Calculated properties

[DFT-r2SCAN] Co8RhS8 [I4/mmm, no. 139], substitutional Mn impurity at the Co site (Mn_Co), 1 in 16 (remark: doubtful: the cells may be in different spin or electronic states, so their differences needn't come from the stated change): DOS near EF (about ±0.4 eV) = 0.429 states/eV per atom
[DFT-r2SCAN] MgLaCuGa2 [I-4m2], Pb substituting for Mg, 1 in 5: DOS near EF (about ±0.4 eV) = 0.391 states/eV per atom
[DFT-r2SCAN] Hf2CN4 [P-3m1], (11-20) surface, 3.5 Å film: electron affinity (EA) = 3.07 eV
[DFT-r2SCAN] Mo5Ta2Ti [I4/mmm, no. 139], neutral vacancy on the Mo sublattice (V_Mo) (next to 8 Mo), 32-atom cell: DOS near EF (about ±0.4 eV) = 0.861 states/eV per atom
[DFT-r2SCAN] Cu2Fe2Co2Sn3Ge [Pmm2] (remark: doubtful): Γ-point frequency of the computational cell's topmost phonon branch = 286.2 cm⁻¹, mixing energy relative to CuFeCoGe2 and CuFeCoSn2 in the Pmma structure = 4.616 meV atom⁻¹
[DFT-PBEsol] Fr2PdBr6 [Fm-3m], (111) surface, 6.2 Å film: surface energy = 0.07 J/m²
[optB88-vdW] ordered Ta2.5Nb0.5Rh [P-4m2, no. 115], substitutional W impurity at the Nb site (W_Nb), 1 in 4: DOS near EF (about ±0.4 eV) = 0.759 states/eV per atom
[DFT-HSE06] chalcopyrite copper gallium ditelluride, substitutional Zn impurity at the Cu site (Zn_Cu), 1 in 10: theoretical largest gap near EF = 1.174 eV, theoretical HOMO-LUMO energy gap ΔEHL = 0.000 eV; vs measured: undoped CuGaTe2 (chalcopyrite, I-42d): band gap 1.23 eV
[MS1] Sn2PbK2Se4 [C2/m, no. 12], (010) surface, 8.3 Å film: ionization energy = 4.00 eV
[TPSSh] Sb4SiSe4S4 [Imm2, no. 44] (remark: doubtful: it includes the strain energy of another functional's geometry): mixing energy relative to Sb4SiSe8 and Sb4SiS8 in the F-43m structure = 3.923 meV atom⁻¹
[r²SCAN+rVV10] Mo2WSSe5 [Cm, no. 8]: harmonic mean of the directional hole effective masses = 0.857 m_e
[DFT-HSE06] La2Au4InGa3 [P-4m2]: DOS near EF (about ±0.4 eV) = 0.416 states/eV per atom
[SevenNet-0+D3(BJ) (machine-learned potential)] Bi4PtNi3Ti3 [Cm, no. 8]: formation enthalpy = -0.33 eV atom⁻¹
[vdW-DF] Sr3Al2O6 (tristrontium aluminate) [I4/mmm, no. 139], substitutional S impurity at the O site (S_O) (next to 2 Al), 1 in 24 (remark: doubtful: it includes the strain energy of another functional's geometry): substitution energy = 4.45 eV
[r²SCAN+SOC] V3Ta4 [P6/mmm, no. 191]: DOS near EF (about ±0.4 eV) = 0.948 states/eV per atom
[DFT (LDA)] stannite-type HgCu2GeTe4, (100) surface, 6.1 Å film: electron affinity (EA) = 4.55 eV